DFT results

GGA-PBEsol run on SnNiAg (P42/mmc) finished: lowest optical phonon frequency at Γ (imaginary shown as negative) = 27.53 cm^-1